Simulation summary

Within r2SCAN+rVV10, the (0 0 1) surface of Au2SbAsTe2 (No. 4) is found to have an IP of 5.0 eV. The (1 0 0) surface of LaSbTe3 (No. 62) was studied in r2SCAN+rVV10, where its IP equals 5.1 eV. Within DFT-r2SCAN, the (1 0 0) surface of Ba3Ti2O7 (No. 42) is found to have an IP of 3.4 eV. The (110) surface of ZnZr2WO8 (P-1) was studied in DFT-r2SCAN, where its IP equals 7.7 eV. The (1 0 0) surface of SiS2 (silicon disulfide) (No. 14) was studied in r2SCAN+rVV10, where its IP equals 6.8 eV. The (0 0 1) surface of Cu3AlGeS5 (No. 4) was studied in DFT-r2SCAN, where its IP equals 5.2 eV. The (010) surface of Ag2ZnSiS4 (Pc) was studied in DFT-r2SCAN, where its IP equals 6.1 eV. Within DFT-r2SCAN, the (1 1 2) surface of NiPtS2 (No. 98) (spin-restricted) is found to have an IP of 5.4 eV. Within DFT-r2SCAN, the (0001) surface of Al4Si4C7 (No. 164) is found to have an IP of 3.2 eV. Within DFT-r2SCAN, the (1 1 0) surface of TiTa2O6 (No. 136) is found to have an IP of 4.1 eV. Within DFT-r2SCAN, the (1 1 1) surface of K3Ga3Sn12Ge8 (No. 223) is found to have an IP of 4.5 eV. The (0001) surface of CaNiCo2O6 (No. 148) (spin-restricted) was studied in r2SCAN+rVV10, where its IP equals 1.8 eV. The (0 1 0) surface of AgGeAsSe3 (No. 9) was studied in DFT-r2SCAN, where its IP equals 5.4 eV. Within r2SCAN+rVV10, the (1 0 0) surface of SnONH (No. 12) is found to have an IP of 5.7 eV. The (120) surface of CaMn4O5 (I-4) was studied in r2SCAN+U, where its IP equals 3.9 eV. Within DFT-r2SCAN, the (1 0 0) surface of ordered PtSnSe0.5S0.5 (No. 4) is found to have an IP of 5.6 eV. Within DFT-r2SCAN, the (1 1 1) surface of Cs2KCrF6 (No. 225) is found to have an IP of 3.3 eV. Within DFT-r2SCAN, the (1 0 -2) surface of GdTaO3 (No. 4) is found to have an IP of 3.1 eV. Within r2SCAN+rVV10, the (11-20) surface of ordered Mg0.5Cd0.5Te0.5Se0.5 (No. 160) is found to have an IP of 5.7 eV. Within r2SCAN+rVV10, the (010) surface of IrTe3 (Pca21) is found to have an IP of 5.1 eV. Within DFT-r2SCAN, the (01-12) surface of CaBeO2 (No. 152) is found to have an IP of 5.4 eV. Within DFT-r2SCAN, the (0001) surface of Al6TeO12 (No. 163) is found to have an IP of 7.1 eV. The (1 1 0) surface of M-LiTa3O8 was studied in DFT-r2SCAN, where its IP equals 8.9 eV. The (0001) surface of NaNb3O5F6 (No. 182) was studied in DFT-r2SCAN, where its IP equals 6.6 eV.